Simulation summary

DFT-r2SCAN run on corundum-type Mg4Ta2O9 [P-3c1] finished: depth of the self-trapped electron's level = 1.89 eV, electron self-trapping energy = 0.65 eV
r²SCAN+rVV10 run on Sr3WO6 [P21/c] finished: depth of the self-trapped electron's level = 1.32 eV, electron self-trapping energy = 0.37 eV, self-trapping energy of an electron on a metal or metalloid = 0.37 eV
DFT-r2SCAN run on Ba2Nb2O7 [C2/m] finished: depth of the self-trapped electron's level = 1.84 eV, electron self-trapping energy = 0.58 eV, self-trapping energy of an electron on a metal or metalloid = 0.58 eV
DFT-r2SCAN run on SrZrGeO5 [C2/c] finished: depth of the self-trapped electron's level = 2.00 eV, electron self-trapping energy = 0.20 eV, self-trapping energy of an electron on a metal or metalloid = 0.20 eV
DFT-r2SCAN run on tetragonal BaMoO4 finished: depth of the self-trapped electron's level = 1.95 eV, electron self-trapping energy = 0.88 eV
DFT-r2SCAN run on wolframite-type InNbO4 finished: depth of the self-trapped electron's level = 0.78 eV, electron self-trapping energy = 0.21 eV, self-trapping energy of an electron on a metal or metalloid = 0.21 eV
DFT-r2SCAN run on monoclinic Li2Ti6O13 [C2/m] finished: depth of the self-trapped electron's level = 0.93 eV, electron self-trapping energy = 0.43 eV, depth of the level of an electron self-trapped on Ti = 0.93 eV
r²SCAN+rVV10 run on monoclinic Li5SbO5 [C2/m] finished: depth of the self-trapped electron's level = 1.39 eV, electron self-trapping energy = 0.08 eV, self-trapping energy of an electron on a metal or metalloid = 0.08 eV
DFT-r2SCAN run on triclinic Bi6Ti3WO18 [P1] finished: depth of the self-trapped electron's level = 0.94 eV, electron self-trapping energy = 0.28 eV, depth of the level of an electron self-trapped on Ti = 0.00 eV
DFT-r2SCAN run on monoclinic K2Te2O5 [P21/c] finished: depth of the self-trapped electron's level = 3.19 eV, electron self-trapping energy = 1.18 eV, depth of the level of an electron self-trapped on Te = 3.19 eV
DFT-r2SCAN run on schiavinatoite (NbBO4) finished: depth of the self-trapped electron's level = 0.59 eV, electron self-trapping energy = 0.18 eV
DFT-r2SCAN run on monoclinic Ba4Y2O7 [P21/c] finished: depth of the self-trapped electron's level = 1.23 eV, electron self-trapping energy = 0.39 eV, depth of the level of an electron self-trapped on Ba = 1.23 eV